Simulation summary

non-crystalline InGaZnO4 formed by cooling at 270 kelvin per picosecond, O atom (bonded to 1 In and 3 Zn; 2.56 Å from the defect) at an O vacancy (charge +2; the missing O was bonded to 1 In, 2 Ga and 1 Zn; nearest metals Ga at 2.1 Å, In at 2.2 Å, Ga at 2.3 Å, Zn at 2.4 Å and Ga at 3.6 Å) by LAK on r2SCAN geometries (remark: such values missed their lab check; a learned potential made the glass) → ¹⁷O C_Q 2.04 MHz